Simulation summary

HfBe2 in P6/mmm / PBEsol (remark: not checked against measurements; the lattice has imaginary phonons at 295 K in one or more functionals) / a-axis ρ₀λ figure of merit in the constant-mean-free-path approximation 11.0 ×10⁻¹⁶ Ω m² / resistivity–mean free path product for transport along c, constant-λ approximation 6.89 ×10⁻¹⁶ Ω m² / direction-averaged ρ₀λ product (constant mean free path approximation) 9.16 ×10⁻¹⁶ Ω m²
WNiP in P-62m, structure optimized with r2SCAN / HSE06 / a-axis ρ₀λ figure of merit in the constant-mean-free-path approximation 16.2 ×10⁻¹⁶ Ω m² / resistivity–mean free path product for transport along c, constant-λ approximation 16.9 ×10⁻¹⁶ Ω m² / ρ×λ figure of merit (constant mean free path, from the isotropic average of the conductivity tensor) 16.5 ×10⁻¹⁶ Ω m²